Computed values

crystal	space group	system	theory	remark	result
Ga2MgSiN4	I-42m	Ga-site In, substitution level 1/10	SCAN	doubtful: it includes the strain energy of another functional's geometry	energy of substitution 1.38 eV
Ga4InSb5(100)	Imm2	6.6 Å thick film	DFT-r2SCAN	-	surface formation energy 0.56 J m-2
Sn2Si4CGe5	R3	neutral O in an interstitial position, 24-site supercell, all Δμ = 0 relative to the elemental phases	DFT-PBEsol	-	E_form -2.94 eV
GaFe3Ta2	P6_3/mmc	Ga-site Hg, substitution level 1/6	DFT-r2SCAN	-	lattice constant a 4.850 Å; lattice parameter c 8.093 Å; average bond length at the dopant site (6 nearest neighbors) 2.559 Å; lattice volume change on a per-atom basis 1.333 %
SnGa3Cu4La2	C222	Ga-site Zn (5-fold site), substitution level 1/9	PET-OMAD-S (machine-learned potential)	-	energy of substitution 0.69 eV
InTlB2O6	R-3	-	DFT-PBEsol	-	average electron effective mass 0.44 m_e
AuBa2Si(11-20)	R3m	4.4 Å thick film	DFT-PBEsol	-	work function Φ 2.56 eV
VTaSnS6	Cm	isolated sheet, 1L nanosheet	rev-vdW-DF2	-	magnetization M 0.13 Bohr magnetons per atom
Al3InN2P2(11-20)	P3m1	3.5 Å thick film	DFT-HSE06	-	VBM depth below vacuum 6.16 eV
Ni4Pd2Pt	R3m	-	DFT-PBEsol	-	lattice constant a 2.642 Å; lattice parameter c 43.51 Å
PdPtMn2(110)	Pmmm	8.9 Å thick film	DFT-PBEsol	not the ground state	average distance from each atom to its closest neighbor 2.612 Å; vertical distance between the film's topmost and bottommost nuclei 6.794 Å; shortest interatomic distance 2.558 Å
IrKF6	-	thin film exposing the (11-20) face, around 8 Å in thickness, indices relative to the ordered structure's axes, outermost F exchanged for Br	DFT-r2SCAN	doubtful: the cells may be in different spin or electronic states, so their differences needn't come from the stated change	VBM depth below vacuum 6.19 eV